First-principles data

formula & case & method & remark & log10 of net reaction events per site per second at 150 °C, disregarding competing reactions & log10 of net reaction events per site per second at 250 °C, disregarding competing reactions & log10 of net reaction events per site per second at 350 °C, disregarding competing reactions \\
\hline
a-SiO2 with an OH site density of 4.1 sites/nm² & reaction O-H* + Ru(EtCp)(dmpd) → O-Ru(EtCp)* + Hdmpd (Ru(EtCp)(dmpd) = (2,4-dimethylpentadienyl)(ethylcyclopentadienyl)ruthenium) at a full inhibitor layer of trimethoxy(propyl)silane (bound by Si(nPr)(OMe)3 + H* → SiC5H13O2* + CH4O; 2.8 per nm²), cell footprint 1.45 nm², gas pressure set to 10 Pa & transition-state theory on r2SCAN+rVV10 & not checked against measurements; from a constrained structure, not a true saddle; one patch of a glass that a learned potential made; the final products' energy is unknown; the slab has a lower form; with estimated vibrations & -42.5 & -34.7 & -29.4 \\